DFT results

DFT-PBE predicts that B at the C position in Nb2SC MAX phase (1 out of 8) has a density of states within about 0.4 eV of the Fermi energy of 0.418 states/eV per atom.
DFT-PBEsol gives a neutral H interstitial in rhombohedral NaBiSn2O6 (No. 146) (30-atom host supercell) a theoretical maximum bandgap in the neighbourhood of the Fermi energy of 1.909 eV and a theoretical energy separation between the highest filled and lowest empty states of 0.000 eV.
DFT-PBEsol predicts that monoclinic TaNbWSi6 (No. 3) has a length of lattice vector a of 4.700 Å, a unit-cell edge length b of 6.524 Å and a c of 4.728 Å.
DFT-PBE gives a (11-20)-oriented rhombohedral ordered PbSe0.5Te0.5 surface (No. 166) (slab thickness = 4.4 Å) an E_vac − E_CBM of 3.36 eV.
PBE+D3(BJ) gives the (110) surface of LiAgTe (F-43m) (4.6 Å film) (remark: doubtful: it includes the strain energy of another functional's geometry) a specific surface energy of 0.48 J m⁻².
PBE+D3 gives a (11-20)-oriented trigonal ordered Ga0.5Al0.5N surface (No. 156) (slab thickness = 4.7 Å) (remark: doubtful: it includes the strain energy of another functional's geometry) a specific surface energy of 2.33 J m⁻².
DFT (LDA) gives a (110)-oriented tetragonal yttrium phosphate surface (slab thickness = 4.9 Å) an E_vac − E_CBM of 3.24 eV.
MACE-MPA-0 (machine-learned potential) predicts that a neutral Zr vacancy in ZrNbO4 (P-4m2) (24-atom cell, from the pure elements) has a formation energy of 4.88 eV.